* silanol-terminated α-quartz SiO2(0001) slab (geminal SiOH: 9.7 nm⁻²), surface Si atom (bonded to 3 O, and to O of the adsorbate; 1.0 Å below the adsorbate-free surface's top heavy atom) beside reacted HCHO (turned into CH3O2 (with OH from the slab, on Si)), adsorbed at an areal density of 0.70/nm²: HSE06 ΔSCF on r2SCAN+rVV10 geometries (remark: its lab check passed, but had no case like this; other products may be lower) core-level Si 2p3/2 binding energy (from the vacuum level of the adsorbate-free surface, calibrated to one measured line) 108.69 eV, core-level Si 2p3/2 binding-energy shift (relative to the substrate's own line) -0.04 eV
* bare, unpassivated (-111) surface of the monoclinic polymorph of ZrO2, Si atom (in C3H10NSi; bonded to N and 3 C) of reacted SiMe3(NHSiMe3) (split into C3H9Si (on O) and C3H10NSi (on Zr)), adsorbed at an areal density of 0.75/nm²: HSE06 ΔSCF on r2SCAN+rVV10 geometries (remark: its lab check passed, but had no case like this; other products may be lower) core-level Si 2p3/2 binding energy (from the vacuum level of the adsorbate-free surface, calibrated to one measured line) 105.28 eV
* hydrogen-passivated Si(100)-2×1 surface with a single H on every dimer atom, surface Si atom (bonded to 3 Si, and to In of the adsorbate; level with the adsorbate-free surface's top heavy atom) beside the adsorbed product of the step Si-H* + InMe3 → Si-InMe2* + CH4, adsorbed at an areal density of 0.85/nm²: r2SCAN ΔSCF on r2SCAN+rVV10 geometries (remark: its lab check passed, but had no case like this; the product may have lower forms) core-level Si 2p3/2 binding energy (from the vacuum level of the adsorbate-free surface, calibrated to one measured line) 103.71 eV, core-level Si 2p3/2 binding-energy shift (relative to the substrate's own line) -0.14 eV, initial-state part of the Si 2p3/2 shift (relative to the substrate's own line) -0.16 eV, final-state (screening) part of the Si 2p3/2 shift (relative to the substrate's own line) 0.02 eV
* clean (010) face of orthorhombic NiSi (Pnma, shortest axis b), surface Si atom (bonded to 4 Ni and Si, and to Cl of the adsorbate; 0.1 Å above the adsorbate-free surface's top heavy atom) beside reacted SiH2Cl2 (split into ClH2Si (on Ni and Si) and Cl (on Si)), adsorbed at an areal density of 0.89/nm²: r2SCAN ΔSCF on r2SCAN+rVV10 geometries (remark: its lab check passed, but had no case like this; the thin slab distorts; the surface is metastable, as it has a lower form; other products may be lower) core-level Si 2p3/2 binding energy (from the Fermi level, calibrated to one measured line) 99.87 eV, core-level Si 2p3/2 binding-energy shift (relative to the substrate's own line) 0.30 eV, initial-state part of the Si 2p3/2 shift (relative to the substrate's own line) 0.22 eV, final-state (screening) part of the Si 2p3/2 shift (relative to the substrate's own line) 0.08 eV
* NH2/NH-terminated β-Si3N4(0001) with 6.0 NH2 nm⁻² and 6.0 NH nm⁻², Si atom (in Cl4Si2; bonded to Cl and Si, and to 2 N of the surface) of the adsorbed product of the step N-H* + N-Si(SiCl3)Cl2* → (N)2Si(SiCl3)Cl* + HCl (earlier: Si2Cl6 binds at N-H and loses Cl as HCl; SiCl3 = trichlorosilyl), adsorbed at an areal density of 0.67/nm²: HSE06 ΔSCF on r2SCAN+rVV10 geometries (remark: its lab check passed, but had no case like this; the product may have lower forms) core-level Si 2p3/2 binding energy (from the vacuum level of the adsorbate-free surface, calibrated to one measured line) 105.06 eV, core-level Si 2p3/2 binding-energy shift (relative to the substrate's own line) 0.38 eV
* Ru(0001)-p(2×2)-O (θ = 1/4, hcp sites), Si atom (bonded to H and 3 N) of intact adsorbed SiH(NMe2)3, adsorbed at an areal density of 0.99/nm²: RPBE ΔSCF on r2SCAN+rVV10 geometries (remark: its lab check passed, but had no case like this; at best metastable, as a reacted form is lower) core-level Si 2p3/2 binding energy (from the Fermi level, calibrated to one measured line) 101.35 eV
* clean CoSi2(111) surface with Si–Co–Si trilayer termination, surface Si atom (bonded to 3 Co and 2 Si, and to Cl and Ti of the adsorbate; level with the adsorbate-free surface's top heavy atom; one of 2 alike) beside intact adsorbed TiCl4, adsorbed at an areal density of 0.91/nm²: r2SCAN ΔSCF on r2SCAN+rVV10 geometries (remark: its lab check passed, but had no case like this; at best metastable, as a reacted form is lower) core-level Si 2p3/2 binding energy (from the Fermi level, calibrated to one measured line) 99.51 eV, core-level Si 2p3/2 binding-energy shift (relative to the substrate's own line) 0.12 eV, initial-state part of the Si 2p3/2 shift (relative to the substrate's own line) 0.19 eV, final-state (screening) part of the Si 2p3/2 shift (relative to the substrate's own line) -0.07 eV
* Mo(110)-(2×1) with 0.5 ML of O in threefold hollow sites, Si atom (in F3Si; bonded to 3 F, and to O of the surface) of reacted SiF4 (split into F3Si (on O) and F (on Mo)), adsorbed at an areal density of 0.89/nm²: RPBE ΔSCF on r2SCAN+rVV10 geometries (remark: its lab check passed, but had no case like this; other products may be lower) core-level Si 2p3/2 binding energy (from the Fermi level, calibrated to one measured line) 103.92 eV
* bare cubic TaN(100), distorted, Si atom (bonded to 3 C and Cl) of intact adsorbed SiMe3Cl, coverage 0.65 per nm²: r2SCAN ΔSCF on r2SCAN+rVV10 geometries (remark: its lab check passed, but had no case like this; the thin slab distorts; the surface is metastable, as it has a lower form; the slab is probably too thin, so it may be 0.4 eV off; at best metastable, as a reacted form is lower; the hole is probably overscreened in this small cell) core-level Si 2p3/2 binding energy (from the Fermi level, calibrated to one measured line) 102.52 eV
* bare amorphous InGaZnO4, Si atom (in H8NSi3; bonded to 3 H and N; Si-N 1.77 Å) of reacted trisilylamine (split into H8NSi3 (on O and Zn) and H (on Ga)), coverage 0.86 per nm²: HSE06 ΔSCF on r2SCAN+rVV10 geometries (remark: its lab check passed, but had no case like this; one small patch, and a learned potential made the glass; other products may be lower) core-level Si 2p3/2 binding energy (from the vacuum level of the adsorbate-free surface, calibrated to one measured line) 107.76 eV
* hydroxylated (0001) surface of α-Al2O3 with a bridging OH density of 15.3 nm⁻², Si atom (in ClH2Si; bonded to 2 H and Cl, and to O of the surface) of the adsorbed product of the step O-H* + SiH2Cl2 → O-SiH2Cl* + HCl, adsorbed at an areal density of 0.73/nm²: HSE06 ΔSCF on r2SCAN+rVV10 geometries (remark: its lab check passed, but had no case like this; the product may have lower forms) core-level Si 2p3/2 binding energy (from the vacuum level of the adsorbate-free surface, calibrated to one measured line) 106.42 eV
* O-covered Ir(111) (0.25 ML, fcc sites, 2×2), Si atom (bonded to N and 3 C; one of 2 alike) of intact adsorbed SiMe3(NHSiMe3), adsorbed at an areal density of 0.98/nm²: r2SCAN ΔSCF on r2SCAN+rVV10 geometries (remark: its lab check passed, but had no case like this) core-level Si 2p3/2 binding energy (from the Fermi level, calibrated to one measured line) 99.79 eV
* clean RuAl(110), Si atom (bonded to H and 3 N) of intact adsorbed SiH(NMe2)3, adsorbed at an areal density of 1.00/nm²: PBEsol ΔSCF on r2SCAN+rVV10 geometries (remark: its lab check passed, but had no case like this; at best metastable, as a reacted form is lower; the hole is probably overscreened in this small cell) core-level Si 2p3/2 binding energy (from the Fermi level, calibrated to one measured line) 101.79 eV
* bare C54-TiSi2(001), surface Si atom (bonded to Si and 4 Ti, and to Ta of the adsorbate; level with the adsorbate-free surface's top heavy atom; one of 2 alike) beside reacted Ta(NtBu)(NEt2)3 (split into C12H29N3Ta (on Si and Ti) and C4H10N (on Si and Ti)), coverage 0.64 per nm²: r2SCAN ΔSCF on r2SCAN+rVV10 geometries (remark: its lab check passed, but had no case like this; the thin slab distorts; the surface is metastable, as it has a lower form; other products may be lower) core-level Si 2p3/2 binding energy (from the Fermi level, calibrated to one measured line) 98.54 eV, core-level Si 2p3/2 binding-energy shift (relative to the substrate's own line) -0.43 eV, initial-state part of the Si 2p3/2 shift (relative to the substrate's own line) -0.31 eV, final-state (screening) part of the Si 2p3/2 shift (relative to the substrate's own line) -0.12 eV
* gaseous (bis(trimethylsilyl)amido)diethylindium (InEt2(hmds)), Si atom (bonded to N and 3 C; one of 2 alike), free molecule: HSE06 ΔSCF on r2SCAN+rVV10 geometries (remark: its lab check passed, but lacked some of these elements) core-level Si 2p3/2 binding energy (from the vacuum level, calibrated to one measured line) 105.48 eV, core-level Si 2p3/2 binding-energy shift (relative to Si bonded to 4 H in gaseous SiH4) -1.62 eV
* adsorbate-free (100) surface of Si0.5Ge0.5 with p(2×2)-ordered tilted dimers: PBEsol ΔSCF on r2SCAN+rVV10 geometries (remark: one random arrangement of the alloy) core-level Si 2p3/2 binding energy (interior line, about 4 Å deep, from the vacuum level, calibrated to one measured line) 104.29 eV
* amorphous HfO2 with 6.7 F per nm², Si atom (bonded to N and 3 C) of intact adsorbed SiMe3(NMe2), coverage 0.84 per nm²: PBEsol ΔSCF on r2SCAN+rVV10 geometries (remark: its lab check passed, but had no case like this; one small patch, and a learned potential made the glass; the surface is metastable, as it has a lower form) core-level Si 2p3/2 binding energy (from the vacuum level of the adsorbate-free surface, calibrated to one measured line) 106.49 eV